First-principles data

[ωB97X-D3(BJ)] RuCl4···N2H4 precursor complex on the gas-phase oxidative-addition pathway to Ru(NH2)2Cl4, multiplicity = 1 (remark: spin-contaminated): length of the nitrogen–nitrogen bond that breaks during the reaction = 1.44 Å, Mayer bond order of the N-N bond cleaved in the reaction = 1.05, Ru···N separation for the shorter bond made in the reaction = 2.15 Å, Mayer BO of the shorter Ru-N bond created by the reaction = 0.52, Ru···N separation for the longer bond made in the reaction = 3.14 Å, Ru-N Mayer index, longer of the reaction's new bonds = 0.04